compound	space group	method	remark	n type limit below conduction band [eV]
Ge2P2S6	Pc	r2SCAN+rVV10 with HSE06 band edges	-	1.37
hafnium sulfide HfS2	R-3m, rhombohedral	r2SCAN+rVV10 with HSE06 band edges	-	-1.22
K2TeI6	P21/c, monoclinic	r2SCAN+rVV10 with HSE06 band edges	-	0.55
strontium vanadium oxide SrV2O6	C2/m, monoclinic	r2SCAN with HSE06 band edges	The perfect crystal gains by a distortion that a defect or a carrier set off in another calculation, so it is probably unstable at 0 K, and these numbers are for the undistorted form	1.20
strontium tantalum oxide Sr4Ta2O9	P63/m, hexagonal	r2SCAN with HSE06 band edges	only lower bounds	0.74
Ba3V2O8	R-3m	r2SCAN with HSE06 band edges	only lower bounds	-0.10
C16H14CuIN2S3	P-1, triclinic	r2SCAN+rVV10 with HSE06 band edges	only lower bounds	1.18
Hg2P3Cl	C2/c, monoclinic	r2SCAN with HSE06 band edges	-	0.16
YScO3	Ibca	r2SCAN with HSE06 band edges	only lower bounds	-0.03
barium indium niobium oxide Ba2InNbO6	Fm-3m, cubic	r2SCAN with HSE06 band edges	-	1.12
K3CO3F	R-3c, rhombohedral	r2SCAN with HSE06 band edges	only lower bounds	0.87
scandium indium oxide Sc4In2O9	P-3c1, trigonal	r2SCAN with HSE06 band edges	-	1.04